Sn3Tl2Te4 (C2/m, #12) was studied in r2SCAN+rVV10, where its field gradient Vzz (Tl) equals -6.83 ×10²¹ V/m² and its field gradient's asymmetry (Tl) equals 0.38. Sn4Ni15Ti (P4/mmm, #123) was studied in DFT (r2SCAN), where its field gradient Vzz (Ti) equals 1.05 ×10²¹ V/m², its field gradient's asymmetry (Ti) equals 0.00, its quadrupole coupling size (Ti) equals 6.28 MHz and its highest NQR line (Ti) equals 1.35 MHz. Within DFT (r2SCAN), Nb2Rh4Zn3 (C2/m) is found to have a field gradient Vzz (Nb) of 5.14 ×10²¹ V/m², a field gradient's asymmetry (Nb) of 0.07, a quadrupole coupling size (Nb) of 39.7 MHz and a highest NQR line (Nb) of 6.62 MHz. AgRh5Mg6 (Cmmm, #65) was studied in DFT (r2SCAN), where its field gradient Vzz (Ag) equals -1.62 ×10²¹ V/m² and its field gradient's asymmetry (Ag) equals 0.86. Within DFT (r2SCAN), SnSrS2F (P4/nmm, #129) is found to have a field gradient Vzz (Sr) of 1.51 ×10²¹ V/m², a field gradient's asymmetry (Sr) of 0.00, a quadrupole coupling size (Sr) of 11.1 MHz, a highest NQR line (Sr) of 1.85 MHz, a field gradient Vzz (Sn) of -19.3 ×10²¹ V/m² and a field gradient's asymmetry (Sn) of 0.00. Within DFT (r2SCAN), TaO2 (I41/amd, #141) is found to have a field gradient Vzz (Ta) of 20.0 ×10²¹ V/m², a field gradient's asymmetry (Ta) of 0.00, a quadrupole coupling size (Ta) of 1532 MHz, a highest NQR line (Ta) of 328 MHz, a field gradient Vzz (O) of -4.09 ×10²¹ V/m² and a field gradient's asymmetry (O) of 0.76. CuTlKCl3 (Cmcm, #63) was studied in r2SCAN+rVV10, where its field gradient Vzz (K) equals 0.81 ×10²¹ V/m², its field gradient's asymmetry (K) equals 0.38, its quadrupole coupling size (K) equals 1.18 MHz, its highest NQR line (K) equals 0.604 MHz, its field gradient Vzz (Tl) equals -3.15 ×10²¹ V/m² and its field gradient's asymmetry (Tl) equals 0.50. Within r2SCAN+U, VTiKF6 (C2/c, #15) is found to have a field gradient Vzz (K) of -1.19 ×10²¹ V/m², a field gradient's asymmetry (K) of 0.36, a quadrupole coupling size (K) of 1.74 MHz, a highest NQR line (K) of 0.889 MHz, a field gradient Vzz (Ti) of 8.13 ×10²¹ V/m² and a field gradient's asymmetry (Ti) of 0.26. Within DFT (r2SCAN), Mo3InLiK2O12 (P21, #4) is found to have a field gradient Vzz (Li) of 0.082 ×10²¹ V/m², a field gradient's asymmetry (Li) of 0.77, a quadrupole coupling size (Li) of 0.079 MHz, a highest NQR line (Li) of 0.043 MHz, a field gradient Vzz (In) of 2.27 ×10²¹ V/m² and a field gradient's asymmetry (In) of 0.69. Ag4Mg2F9 (C2/c) was studied in DFT (r2SCAN), where its field gradient Vzz (Mg) equals -0.36 ×10²¹ V/m², its field gradient's asymmetry (Mg) equals 0.64, its quadrupole coupling size (Mg) equals 1.72 MHz and its highest NQR line (Mg) equals 0.484 MHz. Within DFT (r2SCAN), Cr3W4V (P4/mmm, #123) is found to have a field gradient Vzz (V) of 1.27 ×10²¹ V/m², a field gradient's asymmetry (V) of 0.00, a quadrupole coupling size (V) of 1.60 MHz and a highest NQR line (V) of 0.343 MHz. Na2Ni3P2O10H2 (C2/m, #12) was studied in r2SCAN+U, where its field gradient Vzz (Na) equals -0.71 ×10²¹ V/m², its field gradient's asymmetry (Na) equals 0.76, its quadrupole coupling size (Na) equals 1.79 MHz, its highest NQR line (Na) equals 0.975 MHz, its field gradient Vzz (H) equals 3.56 ×10²¹ V/m² and its field gradient's asymmetry (H) equals 0.02.